DFT results

the aqueous equilibrium [Zn(H2O)6]²⁺ + C3H3NS ⇌ [Zn(C3H3NS)(H2O)5]²⁺ + H2O, ligand, in any protonation state: thiazole | r²SCAN-D4/SMD//B3LYP-D4 with no outer waters (remark: the same calculation in ωB97M-V/SMD missed its lab check; the method's mean absolute error on like measurements is 8.8 log units) | log10 of the complex formation constant at 25 °C: 0.5
dication [Y(C5H7O2)(H2O)6]²⁺ in water, dodecahedral, singlet, ligand bound by 2 carbonyl O; ligand, in any protonation state: acetylacetonate | ωB97M-V/SMD//B3LYP-D4 with no outer waters | IAO charge on Y: 1.44 e | intrinsic atomic orbital charge on the acetylacetonate ligand: -0.46 e | IAO group charge averaged over the water ligands: 0.17 e | IAO charge on the most positive H: 0.434 e
helium–copper neutral-atom pair in isolation, lowest electronic state found, relative to the separate atoms | scalar-relativistic CCSD(T) (remark: not checked against measurements) | interaction energy at a separation of 1.2 Å: 3.243 eV | interaction energy at a separation of 1.3 Å: 2.089 eV | interaction energy at a separation of 1.4 Å: 1.423 eV | interaction energy at a separation of 1.5 Å: 1.029 eV | interaction energy at a separation of 1.6 Å: 0.785 eV | interaction energy at a separation of 1.8 Å: 0.503 eV
C2H4 adsorbed on bare NiAl(110), coverage 1.08 per nm², intact | rev-vdW-DF2 | closest bonding distance of adsorbate C to surface Ni: 2.10 Å
an adatom of Au on free-standing monolayer PdS2 (pentagonal) | r²SCAN+rVV10 (remark: not checked against measurements) | binding energy of the free neutral atom to the sheet (positive if bound): 1.50 eV
Mo (space group Im-3m, no. 229), manganese impurity atom on the (110) facet, unreconstructed, with the step along [1-11], on the vicinal (5 4 -1) surface with terraces 11.5 Å wide, one Mn per 8.1 Å of step, with Mn in place of a top-layer Mo atom at the step's foot | RPBE on rescaled PBEsol geometries | Mn site moment, m(Mn): 2.6 Bohr magnetons
scission of SiFI* into SiI* and F* on Si-terminated MnP-type RhSi(011) (cell axes ordered b < a < c) | RPBE//rev-vdW-DF2 (remark: not checked against measurements) | surface reaction energy ΔE, each adsorbate in its own cell: -0.19 eV
molybdenite (MoS2) (space group P6_3/mmc, no. 194), P on the S site adjacent to the H interstitial, 2H polytype, at the measured lattice, charge 0, C3v symmetry, local vibrational mode: the highest of 2, mainly a stretch of P-H | RPBE | harmonic vibrational frequency: 2419 1/cm
isolated Sn adatom on an unsupported 1T-SnS2 monolayer | HSE06 hybrid DFT (remark: such sites, shapes and spins missed their lab check) | total spin moment, charge state +2: 0.0 Bohr magnetons | total spin moment, charge state +1: 1 Bohr magnetons | total spin moment, charge state 0: 0.0 Bohr magnetons
Ru(0001) (clean surface), reaction Si(nPr)Cl3 → SiC3H7Cl* + Cl* + Cl* (in which further bonds part too; Si(nPr)Cl3 = trichloro(propyl)silane), 1.01 nm² cell, gas at 10 Pa | transition-state theory on optB88-vdW//r²SCAN+rVV10 (remark: r2SCAN+rVV10 missed its lab check on sticking probabilities) | Arrhenius parameter E_a for the rate constant from the adsorbed state at 250 °C: 0.43 eV | log k (base 10, k in s⁻¹) for the surface reaction from the adsorbed state at 250 °C: 8.3 | log10 of the reactive sticking probability at 250 °C: -1.3
gaseous SnEt3⁻, singlet, anion of: triethyltin | ωB97X-D3(BJ) | ZPE: 5.239 eV
amorphous In-Ga-Zn oxide (In:Ga:Zn = 1:4:1), O atom (neighbours Ga at 1.82 Å (which has 4 O), Ga at 1.85 Å (4 O), Zn at 2.05 Å (5 O); 2.32 Å from the defect) at interstitial H (charge 0; as H on metal; nearest metals Zn at 1.7 Å, Ga at 2.1 Å, Ga at 2.6 Å, Ga at 2.7 Å and Ga at 3.1 Å) | LAK on r²SCAN geometries (remark: a learned potential made the glass; this form is never the stable one in HSE06) | local s spin magnetization inside the PAW sphere: 0.005 electrons | p-orbital spin population in the atom's PAW sphere: 0.086 electrons
magnesium-substituted bulk Al0.67Sc0.33N in the graphite-like hexagonal phase (sheets held planar, 12.5% of cations substituted, compensated by removing 4.17% of the nitrogen), stress-free, one quasi-random Al26Sc16Mg6N46 cell | DFT (PBEsol) (remark: not checked against measurements) | energy difference from the wurtzite phase, E − E_wurtzite: -9.9 meV per formula unit
W(110) (clean surface), MoCl5 adsorbed on a full inhibitor layer of 1,3-dimethylimidazol-2-ylidene (bound by IMe → C5H7N2* + ½ H2; 3.4 per nm²), less one molecule per cell,, 1.48 nm² cell | optB88-vdW//r²SCAN+rVV10 (remark: not checked against measurements) | molecular adsorption energy (negative if bound): -3.99 eV
argon–tellurium neutral-atom pair in isolation, lowest electronic state found, head-on collision, by centre-of-mass energy | scalar-relativistic CCSD(T) (remark: not checked against measurements) | minimum internuclear distance at a collision energy of 1 eV: 2.596 Å | minimum internuclear distance at a collision energy of 3 eV: 2.086 Å | minimum internuclear distance at a collision energy of 10 eV: 1.741 Å | minimum internuclear distance at a collision energy of 30 eV: 1.457 Å | minimum internuclear distance at a collision energy of 100 eV: 1.144 Å | minimum internuclear distance at a collision energy of 300 eV: 0.854 Å
reaction (MeCp)* + O* → cyclo[C(CH2)CHCHCHCH]* + OH* on Rh(211) | harmonic transition-state theory on rev-vdW-DF2 (remark: this method missed its lab check on barriers) | log10 of the forward rate constant in s⁻¹ at 200 °C, per site at unit coverages: 2.8 | log10 of the forward rate constant in s⁻¹ at 300 °C, per site at unit coverages: 4.5 | log10 of the forward rate constant in s⁻¹ at 400 °C, per site at unit coverages: 5.7 | log10(k_rev/s⁻¹) at 300 °C, per site at unit coverages: 0.9